DFT results

formula & symmetry & functional & bulk modulus [GPa] \\
\hline
Pd2NiTi & P4/mmm & DFT (r2SCAN) & 202 \\